## Cu₅CdAs₂S₆Se₂ in P1, intermediate defect pair
PET-OMAD-S (machine-learned potential) results
energy of the pair relative to the two isolated defects: 0.039 eV